We ran r²SCAN on diffusion of the pair of substitutional Ru and a vacancy on Ti sites along the (011) twin boundary in C54 TiSi2 (with a the shortest axis and c the longest) (remark: not checked against measurements) and found that its segregation energy from the same defect in bulk TiSi2 (negative if bound) is -0.39 eV.